Simulation summary

[DFT (r2SCAN)] Zr at the fcc Cu Σ5 (310)[001] symmetric tilt GB, substitutional at the most open Cu site, one solute per 0.81 nm² (remark: this method missed its lab check): solute binding energy relative to a substitutional site in bulk Cu, negative if bound = -1.71 eV